Simulation summary

Formula; Symmetry; Functional; L* (CIELAB colour); CIELAB a*; b*; C* (CIELAB color)
Sr₂RhPdGa₄; Amm2; r²SCAN; 78; 6; 14; 16
Mg₂TaNb₃N₆; C2/m; r²SCAN; 79; -1; 3; 3
ScFe₃Si₂; P6/mmm; r²SCAN; 78; 4; 3; 5
Ca₄PtZn; C2/c; r²SCAN; 87; -3; 8; 8
CoAsTe; P2₁/c; r²SCAN; 78; 0.00; -1; 1
CaPdSn₃; I4mm; r²SCAN; 82; 0.00; -2; 2
CrPt₂Sn₄; R-3m; r²SCAN; 79; -2; -2; 3
Li8SrCd4; I4/mmm; r²SCAN; 91; -1; 6; 6
VRuRhZn; F-43m; r²SCAN; 85; 0.00; -4; 4
Ba₂Au₆ZnSi; Fm-3m; r²SCAN; 63; 16; -17; 24
SrNiGa; C2/m; r²SCAN; 79; 0.00; 4; 4
LaNi₂In; Pmma; r²SCAN; 79; -2; 1; 3